Calculated properties

Within rev-vdW-DF2//r2SCAN+rVV10, the reaction ZrH3* + F* + SiH4(g) → ZrH4* + SiH3F(g) at a top Zr atom (originally bonded to 6 F) on β-ZrF4 (100) surface (1.54 nm² cell) (remark: not checked against measurements) is found to have a reaction energy of the ligand's uptake of 1.07 eV.

Within HSE06-D3(BJ)//r2SCAN+rVV10, the reaction Al(acac)* + F* + Sn(acac)2(g) → Al(acac)2* + SnF(acac)(g) at a top Al atom (originally bonded to 3 F and 3 O) on fluorinated α-Al2O3(0001), with 10.2 F per nm² (in a rebuilt form of the surface, 1.37 nm² cell) (remark: not checked against measurements; crowded by its periodic images; the starting site has a lower form; the surface has many rebuilt forms, and lower ones may exist) is found to have a reaction energy of the ligand's uptake of -0.87 eV.

The reaction Ga(OCH3)* + F* + Si(CH3)3(OCH3)(g) → Ga(OCH3)2* + SiF(CH3)3(g) at a top Ga atom (originally bonded to 5 F) on GaF3(01-12) slab at its fivefold-coordinated site (2.01 nm² cell) was studied in r2SCAN+rVV10 (remark: not checked against measurements; a state may be metastable), where its reaction energy of the ligand's uptake equals -0.31 eV.

The reaction Hf(tfac)3* + Htfac(g) → Hf(tfac)4* + H* (on O) (tfac = trifluoroacetylacetonate) at a top Hf atom (originally bonded to 5 O) on a-HfO2 surface, no adsorbates (1.19 nm² cell) was studied in HSE06-D3(BJ)//r2SCAN+rVV10 (remark: not checked against measurements; a state may be metastable; crowded by its periodic images; one patch of a glass that a learned potential made), where its reaction energy of the ligand's uptake equals -0.49 eV.

The reaction ZrCl2* + F* + SiCl4(g) → ZrCl3* + SiFCl3(g) at a top Zr atom (originally bonded to already come out onto the surface, 6.4 Å from its site, and has 6 F) on fluorinated monoclinic ZrO2(-111), with 18.0 F per nm² (in a rebuilt form of the surface, 1.33 nm² cell) was studied in r2SCAN+rVV10 (remark: not checked against measurements; the surface has many rebuilt forms, and lower ones may exist; the surface is metastable, as it has a lower form), where its reaction energy of the ligand's uptake equals -0.29 eV.

The reaction Al(NH3)* + NH3(g) → Al(NH3)2* at a top Al atom (originally bonded to 4 F and 2 O) on amorphous AlOF (in a rebuilt form of the surface, 1.39 nm² cell) was studied in rev-vdW-DF2//r2SCAN+rVV10 (remark: not checked against measurements; a state may be metastable; one site of one small amorphous model), where its reaction energy of the ligand's uptake equals -0.10 eV.

The reaction AlCl* + F* + SiCl4(g) → AlCl2* + SiFCl3(g) at a top Al atom (originally bonded to 5 F) on amorphous AlF3 (1.39 nm² cell) was studied in r2SCAN+rVV10 (remark: not checked against measurements; one site of one small amorphous model), where its reaction energy of the ligand's uptake equals -0.06 eV.

Within HSE06-D3(BJ)//r2SCAN+rVV10, the reaction Ga* + NMe3(g) → Ga(NMe3)* at a top Ga atom (originally bonded to 3 F and 2 O) on fluorinated β-Ga2O3(010), with 11.6 F per nm² (1.37 nm² cell) (remark: not checked against measurements; the surface is metastable, as it has a lower form) is found to have a reaction energy of the ligand's uptake of -1.78 eV.

The reaction GaCl2* + F* + SiCl4(g) → GaCl3* + SiFCl3(g) at a top Ga atom (originally bonded to 3 N and 3 F) on GaN(0001), with three F for every four top Ga atoms (1.40 nm² cell) was studied in rev-vdW-DF2//r2SCAN+rVV10 (remark: not checked against measurements; a state may be metastable; the polar slab has an unscreened field), where its reaction energy of the ligand's uptake equals -0.83 eV.

Within HSE06-D3(BJ)//r2SCAN+rVV10, the reaction InCl* + F* + SiCl4(g) → InCl2* + SiFCl3(g) at a top In atom (originally bonded to 6 F) on InF3(01-12) facet (1.17 nm² cell) (remark: not checked against measurements; a state may be metastable) is found to have a reaction energy of the ligand's uptake of -0.52 eV.

The reaction Sn(CH3)2* + F* + CH4(g) → Sn(CH3)3* + HF(g) at a top Sn atom (originally bonded to 6 F) on SnF4(001) facet (1.65 nm² cell) was studied in RPBE//r2SCAN+rVV10 (remark: not checked against measurements; a state may be metastable), where its reaction energy of the ligand's uptake equals -0.03 eV.

The reaction ZrCl3* + F* + HCl(g) → ZrCl4* + HF(g) at a top Zr atom (originally bonded to 6 F) on β-ZrF4 (-111) surface (1.80 nm² cell) was studied in ωB97M-V//r2SCAN+rVV10 (remark: not checked against measurements; a state may be metastable), where its reaction energy of the ligand's uptake equals 0.71 eV.

Within HSE06-D3(BJ)//r2SCAN+rVV10, the reaction Li* + F* + Hhfac(g) → Li(hfac)* + HF(g) at a top Li atom (originally bonded to 5 F) on LiF(100) facet (1.18 nm² cell) (remark: not checked against measurements) is found to have a reaction energy of the ligand's uptake of 0.49 eV.

The reaction Zn* + F* + C2H6(g) → Zn(C2H5)* + HF(g) at a top Zn atom (originally bonded to 5 F) on ZnF2(110) facet (1.65 nm² cell) was studied in r2SCAN+rVV10 (remark: not checked against measurements; a state may be metastable), where its reaction energy of the ligand's uptake equals 2.14 eV.

Within rev-vdW-DF2//r2SCAN+rVV10, the reaction La* + NH3(g) → La(NH3)* at a top La atom (originally bonded to 8 Cl) on LaCl3(10-10) (1.96 nm² cell) (remark: not checked against measurements) is found to have a reaction energy of the ligand's uptake of -1.13 eV.

The reaction La* + F* + Zn(C2H5)2(g) → La(C2H5)* + ZnF(C2H5)(g) at a top La atom (originally bonded to 9 F) on LaF3(0001) (1.33 nm² cell) was studied in rev-vdW-DF2//r2SCAN+rVV10 (remark: not checked against measurements), where its reaction energy of the ligand's uptake equals 1.68 eV.

The reaction Si* + F* + H2(g) → SiH* + HF(g) at a top Si atom (originally bonded to 3 N and 1 F) on β-Si3N4(0001) slab whose surface carries 6.0 F atoms and 6.0 NH species per nm² (1.50 nm² cell) was studied in RPBE//r2SCAN+rVV10 (remark: not checked against measurements), where its reaction energy of the ligand's uptake equals 1.26 eV.

Within r2SCAN+rVV10, the reaction Zn* + iPrOH(g) → Zn(OiPr)* + H* (on O) at a top Zn atom (originally bonded to 3 O) on unmodified (10-10) surface of B4-type (wurtzite) ZnO (1.34 nm² cell) (remark: not checked against measurements) is found to have a reaction energy of the ligand's uptake of -1.49 eV.

Within HSE06-D3(BJ)//r2SCAN+rVV10, the reaction Zr* + F* + Ga(NMe2)3(g) → Zr(NMe2)* + GaF(NMe2)2(g) at a top Zr atom (originally bonded to already come out onto the surface, 6.4 Å from its site, and has 6 F) on fluorinated m-ZrO2(-111) with 18.0 F/nm² (in a rebuilt form of the surface, 1.33 nm² cell) (remark: not checked against measurements; includes a rearrangement of the surface; the surface has many rebuilt forms, and lower ones may exist; the surface is metastable, as it has a lower form) is found to have a reaction energy of the ligand's uptake of 0.03 eV.

Within ωB97M-V//r2SCAN+rVV10, the reaction Hf* + F* + Ga(NMe2)3(g) → Hf(NMe2)* + GaF(NMe2)2(g) at a top Hf atom (originally bonded to 6 F) on HfF4(100) facet (1.52 nm² cell) (remark: not checked against measurements) is found to have a reaction energy of the ligand's uptake of -0.01 eV.

Within r2SCAN+rVV10, the reaction MgCl2(PMe3)* + PMe3(g) → MgCl2(PMe3)2* at a top Mg atom (originally bonded to 5 O) on clean MgO(100) (1.41 nm² cell) (remark: not checked against measurements; a state may be metastable) is found to have a reaction energy of the ligand's uptake of -0.58 eV.

Within HSE06-D3(BJ)//r2SCAN+rVV10, the reaction Sc* + CO(g) → Sc(CO)* at a top Sc atom (originally bonded to 5 F) on ScF3(100) at its fivefold site (1.62 nm² cell) (remark: not checked against measurements) is found to have a reaction energy of the ligand's uptake of -0.64 eV.

The reaction Ni(CH3)* + F* + Al(CH3)3(g) → Ni(CH3)2* + AlF(CH3)2(g) at a top Ni atom (originally bonded to 5 F) on NiF2(110) facet (1.20 nm² cell) was studied in r2SCAN+rVV10 (remark: not checked against measurements; includes a rearrangement of the surface), where its reaction energy of the ligand's uptake equals 0.09 eV.

The reaction Si* + F* + CH3SH(g) → Si(SCH3)* + HF(g) at a top Si atom (originally bonded to 3 O and 1 F) on α-cristobalite SiO2(101), θ(F) = 4.9 nm⁻² (1.63 nm² cell) was studied in rev-vdW-DF2//r2SCAN+rVV10 (remark: not checked against measurements), where its reaction energy of the ligand's uptake equals 0.74 eV.

Within RPBE//r2SCAN+rVV10, the reaction Ti* + Hacac(g) → Ti(acac)* + H* (on O) at a top Ti atom (originally bonded to 5 O) on clean (110) facet of rutile-structured TiO2 (1.15 nm² cell) (remark: not checked against measurements; sensitive to the slab's thickness) is found to have a reaction energy of the ligand's uptake of -0.25 eV.

The reaction Cd* + F* + Al(CH3)3(g) → Cd(CH3)* + AlF(CH3)2(g) at a top Cd atom (originally bonded to 7 F) on CdF2(111) facet (1.50 nm² cell) was studied in rev-vdW-DF2//r2SCAN+rVV10 (remark: not checked against measurements; a state may be metastable), where its reaction energy of the ligand's uptake equals -0.21 eV.

Within rev-vdW-DF2//r2SCAN+rVV10, the reaction In(CH3COO)2* + CH3COOH(g) → In(CH3COO)3* + H* (on O) at a top In atom (originally bonded to 5 O) on clean In2O3(111) slab with the bixbyite structure (1.78 nm² cell) (remark: not checked against measurements; a state may be metastable) is found to have a reaction energy of the ligand's uptake of -1.44 eV.

Within ωB97M-V//r2SCAN+rVV10, the reaction Ca* + F* + Sn(acac)2(g) → Ca(acac)* + SnF(acac)(g) at a top Ca atom (originally bonded to 7 F) on CaF2(111) facet (1.52 nm² cell) (remark: not checked against measurements) is found to have a reaction energy of the ligand's uptake of 0.28 eV.